## monolayer WSe2 capped with amorphous HfO2, O atom (bonded to 1 H at 0.96 Å and 2 Hf at 2.13 Å; bonded to the added H; 1.6 Å into the amorphous HfO2 from the interface) at an O vacancy with added H (charge +3; 0.9 Å into the amorphous HfO2 from the interface) in a stack
HSE06 ΔSCF on HSE06+D3(BJ) geometries results
remark: atoms' shifts narrowly missed their lab check; one small model of the interface; includes a wider rearrangement of the stack; an unsure alignment; atoms move off their sites; the passivant doesn't stay bonded at the defect
change in the same atom's O 1s binding energy on introducing the defect: 2.91 eV

## a-ZrO2/a-Al2O3 stack, O atom (bonded to 4 Zr at 2.18 to 2.44 Å; 4.6 Å from the defect's centre; 5.4 Å into the amorphous ZrO2 from the other interface) at an O vacancy (charge +1; spin moment 1 μB; 5.6 Å into the amorphous ZrO2 from the interface) in a stack
PBEsol ΔSCF on HSE06 geometries results
remark: atoms' shifts narrowly missed their lab check; one small model of the interface; the mean of any spin-split line; includes a wider rearrangement of the stack
O 1s CLS vs. mean BE inside defect-free a-ZrO2: 0.00 eV

## a-HfO2/a-InGaZn4O7 stack, O atom (bonded to 2 Zn at 1.97 to 2.04 Å and 1 In at 2.05 Å; 2.8 Å from the defect's centre; 5.5 Å into the amorphous InGaZn4O7 from the interface) at an O vacancy (charge +2; 5.5 Å into the amorphous InGaZn4O7 from the interface) in a stack
r²SCAN ΔSCF on HSE06 geometries results
remark: atoms' shifts narrowly missed their lab check; one small model of the interface; includes a wider rearrangement of the stack
change in the same atom's O 1s binding energy on introducing the defect: 0.49 eV

## monoclinic HfO2(001)/amorphous SiO2 stack, O atom (bonded to 1 H at 0.96 Å and 3 Hf at 2.18 to 2.25 Å; bonded to the added H; 5.9 Å into the monoclinic HfO2 from the interface) at interstitial H (charge +1; 5.6 Å into the monoclinic HfO2 from the interface) in a stack
r²SCAN ΔSCF on HSE06 geometries results
remark: atoms' shifts narrowly missed their lab check; one small model of the interface
change in the same atom's O 1s binding energy on introducing the defect: 2.55 eV

## HfO2/SiO2 on strained Si0.75Ge0.25(001) lattice-matched in plane to Si, O atom (bonded to 2 Si at 1.59 to 1.66 Å with an angle of 150°; 2.5 Å from the defect's centre; 1.0 Å into the amorphous SiO2 from the Si0.75Ge0.25/SiO2 interface at the channel's upper face) at an O vacancy with added F (charge -1; 0.6 Å into the amorphous SiO2 from the Si0.75Ge0.25/SiO2 interface at the channel's upper face) in a stack
r²SCAN ΔSCF on HSE06 geometries results
remark: atoms' shifts narrowly missed their lab check; one small model of the interface; the alloy is an ordered stand-in
ΔEB(O 1s) relative to the average inside the defect-free amorphous SiO2 on the upper channel surface: -0.99 eV

## 4H-SiC (space group P63mc), O on C's site next to Ti on Si's site, 4H polytype, charge 0, on the C site with 4 Si at 1.88 to 1.90 Å and the Si site with 4 C at 1.88 to 1.89 Å, atom: O with 2 Si at 1.69 Å and 1 Ti at 2.10 Å, part of the defect
PBEsol ΔSCF on r²SCAN geometries results
remark: such values missed their lab check; the ground state's spin is unsure
O 1s core-level shift with respect to O_C in the +2 charge state: -2.08 eV

## amorphous indium gallium zinc oxide with an atomic ratio of In:Ga:Zn = 2:3:1, O atom (neighbours Ga at 1.83 Å (which has 4 O), Ga at 1.86 Å (4 O), Ga at 1.92 Å (5 O)), sample 8, generated by quenching, no defect introduced
r²SCAN ΔSCF results
remark: not checked against measurements; a learned potential made the glass
oxygen 1s core-level binding energy minus its mean value in the film without defects: 0.43 eV

## bare Cu(110), O atom (in CO; bonded to C) of the adsorbed product of the step CoCp(CO)2 → Co(C5H5)(CO)* + CO*, coverage 0.93 per nm²
RPBE ΔSCF on r²SCAN+rVV10 geometries results
remark: not checked against measurements; the product may have lower forms
EB(O 1s) plus adsorbate-free surface work function, minus EB of O bonded to C in gaseous CoCp(CO)2: -1.78 eV

## beta-Ga2O3 (space group C2/m), Hf on Ga's site next to In on Ga's site, charge +1, on the Ga site with 6 O at 1.94 to 2.07 Å, atom: O with 2 Ga at 1.88 to 2.12 Å, 1 Hf at 2.15 Å and 1 In at 2.19 Å, 2.1 Å from the defect
PBEsol ΔSCF on r²SCAN geometries results
remark: such values missed their lab check
O 1s core-level shift relative to the same site in the perfect crystal: 0.38 eV
O 1s binding energy minus its site-averaged value in the defect-free lattice: 0.49 eV

## amorphous indium gallium zinc oxide with an atomic ratio of In:Ga:Zn = 1:4:1, O atom (neighbours Ga at 1.85 Å (which has 4 O), In at 2.06 Å (4 O), Zn at 2.06 Å (4 O); 3.37 Å from the defect) at an O vacancy (charge +2; the missing O was bonded to 1 In, 1 Ga and 1 Zn; nearest metals Ga at 2.0 Å, Zn at 2.3 Å, In at 2.8 Å, Ga at 3.1 Å and Zn at 3.1 Å)
r²SCAN ΔSCF results
remark: not checked against measurements; a learned potential made the glass; includes a lasting rearrangement of the glass; without the cell's charged background, about 0.2 eV higher per unit of positive charge
oxygen 1s core-level binding energy minus its mean value in the film without defects: 0.24 eV

## amorphous indium gallium zinc oxide with an atomic ratio of In:Ga:Zn = 3:1:1, O atom (of those within 4 Å) whose 1s level changes most at interstitial H (charge -1)
LAK ΔSCF on r²SCAN geometries results
remark: not checked against measurements; a learned potential made the glass; without the cell's charged background, about 0.2 eV higher per unit of positive charge; some sites aren't minima in HSE06; some sites include a lasting rearrangement of the glass; most sites probably have a lower form
mean O 1s core-level binding-energy shift over the 5 sites bonded to 4 In (relative to the O mean in the defect-free film): -0.61 eV
ΔBE(O 1s) vs. the defect-free film's O mean, avg. of the 3 sites bonded to 1 In + 2 Ga: 0.01 eV
mean shift in O 1s core-electron binding energy (ΔCEBE) across the 3 sites whose first coordination shell is 1 In, 1 Ga and 1 Zn, measured from the O average in the defect-free film: -0.34 eV

## amorphous indium gallium zinc oxide with an atomic ratio of In:Ga:Zn = 5:1:6, O atom (of a hydroxyl; neighbours Zn at 2.03 Å (which has 4 O), In at 2.28 Å (5 O), In at 2.28 Å (5 O); H at 0.986 Å; 0.99 Å from the defect) at an O vacancy holding two H (charge 0; as one H on metal and a hydroxyl; the missing O was bonded to 2 In and 1 Ga; nearest metals Ga at 1.9 Å, In at 2.3 Å, In at 2.5 Å, Zn at 3.2 Å and Zn at 3.8 Å)
r²SCAN ΔSCF results
remark: a learned potential made the glass; it may ionize in a larger cell
oxygen 1s core-level binding energy minus its mean value in the film without defects: 1.20 eV

## hydroxylated h-La2O3(0001) with 10.0 OH nm⁻², surface O atom (bonded to 2 H and 2 La; donating 2 H bonds to O; 0.2 Å above the adsorbate-free surface's top heavy atom) beside reacted SiH2I2 (split into H2ISi (on O) and I (on La)), adsorbed at an areal density of 0.83/nm²
PBEsol ΔSCF on r²SCAN+rVV10 geometries results
remark: its lab check passed, but had no case like this; one of several forms of this termination; the surface is metastable, as it has a lower form; the substrate's O line converged slowly; other products may be lower; a little less sure, as it converged slowly
O 1s relative binding energy (substrate line set to zero): 3.70 eV

## hydroxylated (001) surface of monoclinic HfO2 with 7.6 bridging OH groups per nm², O atom (bonded to 2 H, and to Hf of the surface; donating 2 H bonds to O) of intact adsorbed H2O, adsorbed at an areal density of 0.95/nm²
r²SCAN ΔSCF on r²SCAN+rVV10 geometries results
remark: not checked against measurements
O 1s CLS relative to O coordinated to 2 H in an isolated H2O molecule: -0.96 eV
initial-state component of the O 1s binding energy shift with respect to O coordinated by 2 H atoms in gaseous H2O: 1.35 eV
screening term in ΔEB(O 1s) relative to O bound to 2 H in H2O(g): -2.31 eV

## amorphous In-Zn oxide (In:Zn = 5:1), O atom (neighbours Zn at 2.02 Å (which has 4 O), In at 2.09 Å (6 O), In at 2.21 Å (6 O), In at 2.29 Å (6 O)), defect-free, quenched sample 6
LAK ΔSCF on r²SCAN geometries results
remark: not checked against measurements; a learned potential made the glass
oxygen 1s core-level binding energy minus its mean value in the film without defects: -0.47 eV

## amorphous indium gallium zinc oxide with an atomic ratio of In:Ga:Zn = 1:1:4, O atom (of a hydroxyl; neighbours Zn at 2.04 Å (which has 5 O), Zn at 2.04 Å (4 O), Zn at 2.09 Å (4 O); H at 1.002 Å; 1.0 Å from the defect) at interstitial H (charge -1; as a hydroxyl; nearest metals Zn at 2.3 Å, Zn at 2.5 Å, Zn at 2.5 Å, Zn at 2.6 Å and Ga at 2.9 Å)
LAK ΔSCF on r²SCAN geometries results
remark: a learned potential made the glass; it may ionize in a larger cell; metals trap two of the electrons, and in HSE06 such forms are almost never as stable as charge +1; includes a lasting rearrangement of the glass; without the cell's charged background, about 0.2 eV higher per unit of positive charge
oxygen 1s core-level binding energy minus its mean value in the film without defects: 1.12 eV

## amorphous Ga-Zn-O with Ga:Zn = 5:1, O atom (neighbours Ga at 1.83 Å (which has 4 O), Ga at 1.87 Å (4 O), Zn at 2.04 Å (5 O); 2.43 Å from the defect) at interstitial H (charge -1; as H on metal; nearest metals Ga at 1.5 Å, Zn at 2.2 Å, Ga at 2.7 Å, Ga at 3.0 Å and Ga at 3.3 Å)
LAK ΔSCF on r²SCAN geometries results
remark: not checked against measurements; a learned potential made the glass; usually not the lowest form at this charge; includes a lasting rearrangement of the glass; without the cell's charged background, about 0.2 eV higher per unit of positive charge
oxygen 1s core-level binding energy minus its mean value in the film without defects: -0.23 eV

## a-SiO2/a-InGaZnO4 stack, added O atom (bonded to 2 Si at 1.59 to 1.73 Å with an angle of 148°; 1.6 Å into the amorphous SiO2 from the interface) at interstitial O (charge -2; 1.6 Å into the amorphous SiO2 from the interface) in a stack
r²SCAN ΔSCF on HSE06 geometries results
remark: atoms' shifts narrowly missed their lab check; one small model of the interface; includes a wider rearrangement of the stack; atoms move off their sites; includes this model's interface dipole
O 1s CLS vs. mean BE inside defect-free a-InGaZnO4: -0.12 eV

## SiO2-covered Si(110), O atom (bonded to 2 Si at 1.60 to 1.72 Å with an angle of 138°; 3.4 Å from the defect's centre; 0.1 Å into the amorphous SiO2 from the interface) at interstitial H (charge -1; 2.6 Å into the Si from the interface) in a stack
HSE06 ΔSCF results
remark: atoms' shifts narrowly missed their lab check; one small model of the interface
change in the same atom's O 1s binding energy on introducing the defect: -1.22 eV

## SiO2/4H-SiC structure (polar faces) after nitridation, O atom (bonded to 2 Si at 1.58 to 1.69 Å with an angle of 145°; 2.3 Å from the defect's centre; 0.9 Å into the amorphous SiO2 from the interface at the C face (000-1) of 4H-SiC) at interstitial H (charge -1; 0.2 Å into the amorphous SiO2 from the interface at the C face (000-1) of 4H-SiC) in a stack
PBEsol ΔSCF on HSE06 geometries results
remark: atoms' shifts narrowly missed their lab check; one small model of the interface; atoms move off their sites
change in the same atom's O 1s binding energy on introducing the defect: -1.48 eV
initial-state O 1s binding energy shift relative to the same atom in the defect-free structure: -1.68 eV
contribution of final-state screening to the oxygen 1s XPS shift compared with the same atom without the defect: 0.20 eV

## a-Al2O3/a-SiO2 stack, O atom (bonded to 2 Si at 1.62 to 1.63 Å with an angle of 136°; 4.8 Å from the defect's centre; 2.6 Å into the amorphous SiO2 from the interface) at an O vacancy (charge 0; 4.8 Å into the amorphous SiO2 from the interface) in a stack
PBEsol ΔSCF on HSE06 geometries results
remark: atoms' shifts narrowly missed their lab check; one small model of the interface
change in the same atom's O 1s binding energy on introducing the defect: -0.06 eV
initial-state O 1s binding energy shift relative to the same atom in the defect-free structure: -0.02 eV
contribution of final-state screening to the oxygen 1s XPS shift compared with the same atom without the defect: -0.04 eV

## amorphous indium gallium zinc oxide with an atomic ratio of In:Ga:Zn = 10:1:1, O atom (of a hydroxyl; neighbours Ga at 1.86 Å (which has 5 O), In at 2.24 Å (6 O); H at 0.996 Å; 1.0 Å from the defect) at interstitial H (charge +1; as a hydroxyl; nearest metals Ga at 2.4 Å, In at 2.6 Å, In at 2.8 Å, In at 2.9 Å and Zn at 3.2 Å)
LAK ΔSCF on r²SCAN geometries results
remark: a learned potential made the glass; includes a lasting rearrangement of the glass; without the cell's charged background, about 0.2 eV higher per unit of positive charge
oxygen 1s core-level binding energy minus its mean value in the film without defects: 1.62 eV

## MgO, Ga substituting for Mg adjacent to a Mg vacancy, charge -1, atom: O with 5 Mg at 1.98 to 2.05 Å, 2.2 Å from the defect
PBEsol ΔSCF on r²SCAN geometries results
remark: such values missed their lab check
ΔBE(O 1s) vs. defect-free bulk: -1.09 eV

## amorphous In-Zn-O with In:Zn = 2:1, O atom (neighbours Zn at 2.01 Å (which has 3 O), Zn at 2.02 Å (4 O), In at 2.24 Å (5 O), In at 2.28 Å (6 O); 2.65 Å from the defect) at an O vacancy with one H 2.7 Å away (charge -1; as H on metal; the missing O was bonded to 3 In and 1 Zn; the metals nearest to the vacant site are In at 1.5 Å, In at 2.1 Å, Zn at 2.2 Å, In at 2.4 Å and In at 3.7 Å)
HSE06 ΔSCF on r²SCAN geometries results
remark: not checked against measurements; a learned potential made the glass; it may ionize in a larger cell; metals trap two of the electrons, and in HSE06 such forms are almost never as stable as charge +1; without the cell's charged background, about 0.2 eV higher per unit of positive charge
oxygen 1s core-level binding energy minus its mean value in the film without defects: -0.21 eV

## amorphous In2O3, O atom (neighbours In at 2.15 Å (which has 6 O), In at 2.16 Å (5 O), In at 2.19 Å (5 O), In at 2.33 Å (4 O); 2.47 Å from the defect) at an O vacancy holding two H (charge 0; as two H on metals; the missing O was bonded to 4 In; nearest metals In at 2.0 Å, In at 2.2 Å, In at 2.3 Å, In at 2.4 Å and In at 3.3 Å)
HSE06 ΔSCF on r²SCAN geometries results
remark: not checked against measurements; a learned potential made the glass
oxygen 1s core-level binding energy minus its mean value in the film without defects: -0.01 eV

## amorphous In-Ga-O with In:Ga = 1:1, O atom (neighbours Ga at 1.88 Å (which has 5 O), Ga at 1.92 Å (3 O), In at 2.08 Å (5 O); 3.23 Å from the defect) at an O vacancy with one H 3.2 Å away (charge -1; as H on metal; the missing O was bonded to 1 In and 2 Ga; the metals nearest to the vacant site are In at 1.7 Å, Ga at 1.7 Å, Ga at 2.2 Å, Ga at 2.6 Å and Ga at 3.5 Å)
LAK ΔSCF on r²SCAN geometries results
remark: not checked against measurements; a learned potential made the glass; metals trap two of the electrons, and in HSE06 such forms are almost never as stable as charge +1; includes a lasting rearrangement of the glass; without the cell's charged background, about 0.2 eV higher per unit of positive charge
oxygen 1s core-level binding energy minus its mean value in the film without defects: -0.52 eV

## HfO4Zr (space group #7), Ga substituting for Hf adjacent to N substituting for O, polar orthorhombic phase, Hf and Zr in alternate (001) planes, charge +2, on the O site with 2 Hf at 2.12 to 2.24 Å and 2 Zr at 2.15 to 2.26 Å, atom: O with 1 N at 1.47 Å, 1 Hf at 2.25 Å and 2 Zr at 2.26 to 2.30 Å, 1.5 Å from the defect
r²SCAN ΔSCF results
remark: such values missed their lab check
O 1s core-level shift relative to the same site in the perfect crystal: 2.24 eV
O 1s binding energy minus its site-averaged value in the defect-free lattice: 2.46 eV
initial-state contribution to the O 1s core-level shift relative to the same site in the perfect crystal: 2.21 eV
screening contribution to the O 1s binding-energy shift with respect to the corresponding site in the pristine crystal: 0.03 eV

## Al2O3 on the Ga-terminated GaAs(001) surface, O atom (bonded to 1 Al at 1.78 Å and 2 Ga at 1.87 to 2.08 Å; 2.1 Å from the defect's centre; 0.4 Å into the amorphous Al2O3 from the interface) at a Ga dangling bond (backed by two As and one O) (charge -1; 0.1 Å into the GaAs from the interface) in a stack
PBEsol ΔSCF on HSE06 geometries results
remark: atoms' shifts narrowly missed their lab check; one small model of the interface
change in the same atom's O 1s binding energy on introducing the defect: -0.94 eV
initial-state O 1s binding energy shift relative to the same atom in the defect-free structure: -0.77 eV
contribution of final-state screening to the oxygen 1s XPS shift compared with the same atom without the defect: -0.17 eV

## amorphous In-Ga-Zn oxide (In:Ga:Zn = 4:1:1), O atom (neighbours In at 2.19 Å (which has 5 O), In at 2.25 Å (5 O), In at 2.29 Å (5 O), In at 2.32 Å (6 O); 1.68 Å from the defect) at an O vacancy (charge +2; the missing O was bonded to 4 In; nearest metals In at 2.0 Å, In at 2.3 Å, In at 2.5 Å, In at 2.6 Å and In at 3.1 Å)
LAK ΔSCF on r²SCAN geometries results
remark: not checked against measurements; a learned potential made the glass; includes a lasting rearrangement of the glass; without the cell's charged background, about 0.2 eV higher per unit of positive charge
oxygen 1s core-level binding energy minus its mean value in the film without defects: 0.13 eV

## tetragonal GeO2, F substituting for O adjacent to Ga substituting for Ge, charge 0, atom: O with 2 Ge at 1.86 Å and 1 Ga at 1.93 Å, 1.9 Å from the defect
PBEsol ΔSCF on r²SCAN geometries results
remark: such values missed their lab check
ΔBE(O 1s) vs. defect-free bulk: -0.39 eV

## InGaZnO4 (amorphous, quench rate = 3 K/ps), O atom (of those within 4 Å) whose 1s level changes most at an O vacancy (charge 0)
LAK ΔSCF on r²SCAN geometries results
remark: not checked against measurements; a learned potential made the glass; some sites may ionize in a larger cell; some sites include a lasting rearrangement of the glass
average O 1s binding energy shift of 31 sites with respect to the O average in the defect-free film: -0.07 eV
Eb(O 1s, lowest of 31 sites) − Eb(O 1s, defect-free film mean): -0.81 eV
maximum ΔEB(O 1s) over 31 sites, referenced to the mean for O in the defect-free film: 1.00 eV
O 1s binding energy shift scatter (1σ, 31 sites): 0.45 eV
ΔBE(O 1s) vs. the defect-free film's O mean, avg. of the 5 sites bonded to 1 In + 2 Ga: 0.09 eV

## amorphous In-Ga-O with In:Ga = 2:1, O atom (of those within 4 Å) whose 1s level changes most at an O vacancy (charge 0)
LAK ΔSCF on r²SCAN geometries results
remark: not checked against measurements; a learned potential made the glass; some sites may ionize in a larger cell; some sites aren't minima in HSE06; some sites include a lasting rearrangement of the glass
ΔBE(O 1s) vs. the defect-free film's O mean, avg. of the 8 sites bonded to 3 In + 1 Ga: 0.17 eV
mean O 1s core-level binding-energy shift over the 3 sites bonded to 4 In (relative to the O mean in the defect-free film): 0.00 eV
ΔBE(O 1s) vs. the defect-free film's O mean, avg. of the 5 sites bonded to 1 In + 2 Ga: 0.30 eV